molybdenum diarsenide [C2/m, monoclinic], P = 20 GPa
functional: HSE06
N(E) within ~0.2 eV of E$_{F}$: 0.149 states/eV per atom

intermetallic Ba$_{4}$Tl$_{3}$InBi$_{4}$ [Cm, monoclinic]
functional: optPBE-vdW
formation energy from the elements: -0.64 eV atom⁻¹

potassium cobalt sulfide KCoS$_{2}$ [R3m, rhombohedral]
functional: HSE06
remark: without LO-TO splitting
highest optical phonon frequency at Γ: 378 cm^-1

TaPt6Si4 [P-6m2]
functional: PBEsol
c$_{33}$: 288.8 GPa
c$_{44}$: 53.87 GPa
isotropic Poisson ratio (VRH): 0.408
aggregate compressional wave velocity V$_{P}$: 4.354 km/s
S-wave velocity of the polycrystalline material: 1.717 km/s
elastic-constant Debye temperature T$_{D}$: 235.6 K